Calculated properties

Cr(SeO₃)F in P1̄; r2SCAN+U shifted to the HSE06 gap; refractive index extrapolated to infinite wavelength: 1.94; high-frequency dielectric constant: 3.78; index of refraction at 589 nm: 1.99; optical anisotropy Δn in the long-wavelength limit: 0.235; birefringence Δn at 589 nm: 0.258; Abbe number (νd): 30
CsAgZrSeS₂ in P2₁/m; r2SCAN+rVV10 shifted to the HSE06 gap; refractive index extrapolated to infinite wavelength: 2.55; high-frequency dielectric constant: 6.51; index of refraction at 589 nm: 2.90; optical anisotropy Δn in the long-wavelength limit: 0.295; birefringence Δn at 589 nm: 0.498; photon energy hν at the 1 per micron onset of direct absorption: 2.05 eV
Ca₂CdBiP in Cmc2₁; r2SCAN+rVV10 shifted to the HSE06 gap; refractive index extrapolated to infinite wavelength: 3.33; high-frequency dielectric constant: 11.1; index of refraction at 589 nm: 4.02; optical anisotropy Δn in the long-wavelength limit: 0.267; birefringence Δn at 589 nm: 0.419; photon energy hν at the 1 per micron onset of direct absorption: 1.18 eV
Sr₃MnNb₂O₉ in P3̄m1; r2SCAN+U shifted to the HSE06 gap; refractive index extrapolated to infinite wavelength: 2.10; high-frequency dielectric constant: 4.40; index of refraction at 589 nm: 2.16; optical anisotropy Δn in the long-wavelength limit: 0.020; birefringence Δn at 589 nm: 0.017; photon energy hν at the 1 per micron onset of direct absorption: 2.90 eV
Cs₂AgBr₂F₂ in Cmce; r2SCAN+rVV10 shifted to the HSE06 gap; refractive index extrapolated to infinite wavelength: 1.84; high-frequency dielectric constant: 3.38; index of refraction at 589 nm: 1.83; optical anisotropy Δn in the long-wavelength limit: 0.264; birefringence Δn at 589 nm: 0.114; photon energy hν at the 1 per micron onset of direct absorption: 1.96 eV
Tl₂USe₂S₂ in Immm; r2SCAN+rVV10 shifted to the HSE06 gap; refractive index extrapolated to infinite wavelength: 3.75; high-frequency dielectric constant: 14.0; index of refraction at 589 nm: 3.32; optical anisotropy Δn in the long-wavelength limit: 0.670; birefringence Δn at 589 nm: 0.180; photon energy hν at the 1 per micron onset of direct absorption: 0.96 eV
C₁₇H₁₂FNO in P1̄; r2SCAN+rVV10 shifted to the HSE06 gap; refractive index extrapolated to infinite wavelength: 1.88; high-frequency dielectric constant: 3.52; index of refraction at 589 nm: 1.96; optical anisotropy Δn in the long-wavelength limit: 0.363; birefringence Δn at 589 nm: 0.443; Abbe number (νd): 13
CaCoF₄ in I4/mcm; r2SCAN+U shifted to the HSE06 gap; refractive index extrapolated to infinite wavelength: 1.52; high-frequency dielectric constant: 2.31; index of refraction at 589 nm: 1.53; optical anisotropy Δn in the long-wavelength limit: 0.003; birefringence Δn at 589 nm: 0.003; Abbe number (νd): 77
Ag₂BiF₆ in C2/m; r2SCAN shifted to the HSE06 gap; refractive index extrapolated to infinite wavelength: 2.39; high-frequency dielectric constant: 5.71; index of refraction at 589 nm: 1.48; optical anisotropy Δn in the long-wavelength limit: 1.502; birefringence Δn at 589 nm: 0.827; photon energy hν at the 1 per micron onset of direct absorption: 0.82 eV
Sr₃Pb₃SnS₈ in R3̄m; r2SCAN+rVV10 shifted to the HSE06 gap; refractive index extrapolated to infinite wavelength: 2.50; high-frequency dielectric constant: 6.24; index of refraction at 589 nm: 2.69; optical anisotropy Δn in the long-wavelength limit: 0.076; birefringence Δn at 589 nm: 0.095; photon energy hν at the 1 per micron onset of direct absorption: 2.61 eV
NaCrSnF₆ in P3̄1c; r2SCAN+U shifted to the HSE06 gap; refractive index extrapolated to infinite wavelength: 1.64; high-frequency dielectric constant: 2.70; index of refraction at 589 nm: 1.67; optical anisotropy Δn in the long-wavelength limit: 0.003; birefringence Δn at 589 nm: 0.006; Abbe number (νd): 28
Sr2LaTaO6 in C2/m; r2SCAN shifted to the HSE06 gap; refractive index extrapolated to infinite wavelength: 1.97; high-frequency dielectric constant: 3.88; index of refraction at 589 nm: 2.01; optical anisotropy Δn in the long-wavelength limit: 0.025; birefringence Δn at 589 nm: 0.027; Abbe number (νd): 36
K₃H₂Br₃ in C2/m; r2SCAN+rVV10 shifted to the HSE06 gap; refractive index extrapolated to infinite wavelength: 1.55; high-frequency dielectric constant: 2.41; index of refraction at 589 nm: 1.58; optical anisotropy Δn in the long-wavelength limit: 0.023; birefringence Δn at 589 nm: 0.024; Abbe number (νd): 38
Cs₃Na₃CdCl₈ in R3̄m; r2SCAN+rVV10 shifted to the HSE06 gap; refractive index extrapolated to infinite wavelength: 1.62; high-frequency dielectric constant: 2.63; index of refraction at 589 nm: 1.64; optical anisotropy Δn in the long-wavelength limit: 0.013; birefringence Δn at 589 nm: 0.014; Abbe number (νd): 45
Li₂Mo₄O₁₃ in P1̄; r2SCAN shifted to the HSE06 gap; refractive index extrapolated to infinite wavelength: 2.11; high-frequency dielectric constant: 4.46; index of refraction at 589 nm: 2.18; optical anisotropy Δn in the long-wavelength limit: 0.067; birefringence Δn at 589 nm: 0.074; Abbe number (νd): 22
SrAt2·2H2O in C2/c; r2SCAN shifted to the HSE06 gap; refractive index extrapolated to infinite wavelength: 2.03; high-frequency dielectric constant: 4.13; index of refraction at 589 nm: 2.11; optical anisotropy Δn in the long-wavelength limit: 0.029; birefringence Δn at 589 nm: 0.031; Abbe number (νd): 17
C8H28Cu2N12O6S6 in P-1; r2SCAN+rVV10 shifted to the HSE06 gap; refractive index extrapolated to infinite wavelength: 1.79; high-frequency dielectric constant: 3.20; index of refraction at 589 nm: 1.83; optical anisotropy Δn in the long-wavelength limit: 0.104; birefringence Δn at 589 nm: 0.110; Abbe number (νd): 25
Ag₃RhCl₆ in P2₁/c; r2SCAN shifted to the HSE06 gap; refractive index extrapolated to infinite wavelength: 2.27; high-frequency dielectric constant: 5.13; index of refraction at 589 nm: 2.45; optical anisotropy Δn in the long-wavelength limit: 0.085; birefringence Δn at 589 nm: 0.124; photon energy hν at the 1 per micron onset of direct absorption: 2.86 eV
Cu₂VO₄(OH) in P2₁2₁2₁; r2SCAN shifted to the HSE06 gap; refractive index extrapolated to infinite wavelength: 2.09; high-frequency dielectric constant: 4.37; index of refraction at 589 nm: 2.17; optical anisotropy Δn in the long-wavelength limit: 0.132; birefringence Δn at 589 nm: 0.146; Abbe number (νd): 19
KLiSbBr₆ in P312; r2SCAN+rVV10 shifted to the HSE06 gap; refractive index extrapolated to infinite wavelength: 2.19; high-frequency dielectric constant: 4.80; index of refraction at 589 nm: 2.07; optical anisotropy Δn in the long-wavelength limit: 0.095; birefringence Δn at 589 nm: 0.062; photon energy hν at the 1 per micron onset of direct absorption: 0.81 eV
ordered BaTe₀.₂₅Se₀.₂₅S₀.₅ in P2/m; r2SCAN+rVV10 shifted to the HSE06 gap; refractive index extrapolated to infinite wavelength: 2.20; high-frequency dielectric constant: 4.85; index of refraction at 589 nm: 2.35; optical anisotropy Δn in the long-wavelength limit: 0.006; birefringence Δn at 589 nm: 0.008; photon energy hν at the 1 per micron onset of direct absorption: 2.84 eV
BiTeCl in P6₃mc; r2SCAN shifted to the HSE06 gap + spin-orbit coupling; refractive index extrapolated to infinite wavelength: 3.26; high-frequency dielectric constant: 10.6; index of refraction at 589 nm: 3.54; optical anisotropy Δn in the long-wavelength limit: 0.626; birefringence Δn at 589 nm: 0.541; photon energy hν at the 1 per micron onset of direct absorption: 0.97 eV
InGeBr₃ in Cmcm; r2SCAN+rVV10 shifted to the HSE06 gap; refractive index extrapolated to infinite wavelength: 2.57; high-frequency dielectric constant: 6.62; index of refraction at 589 nm: 2.86; optical anisotropy Δn in the long-wavelength limit: 0.134; birefringence Δn at 589 nm: 0.262; photon energy hν at the 1 per micron onset of direct absorption: 2.62 eV
NaV(NH₃)O₃ in P6₃; r2SCAN shifted to the HSE06 gap; refractive index extrapolated to infinite wavelength: 1.76; high-frequency dielectric constant: 3.11; index of refraction at 589 nm: 1.80; optical anisotropy Δn in the long-wavelength limit: 0.253; birefringence Δn at 589 nm: 0.275; Abbe number (νd): 32